DFT results

- LuNbO4 [Pban]: SevenNet-0 (machine-learned potential) minimum optical phonon frequency ω_min at the Γ point (imaginary modes negative) 79.90 cm⁻¹
- K2CaH3F [Immm]: PBEsol+D4 minimum optical phonon frequency ω_min at the Γ point (imaginary modes negative) 69.83 cm⁻¹, mean electronic dielectric constant ε_∞ 2.779, long-wavelength index of refraction (isotropic average) 1.667
- Ni2PdS4 [Cmmm], at 6 GPa: HSE06 hybrid DFT theoretical VBM–CBM gap 0.00 eV
- VPdNi2Ge2 [P4mm]: DFT-LDA density of states within about 0.2 eV of the Fermi energy 0.924 states/eV per atom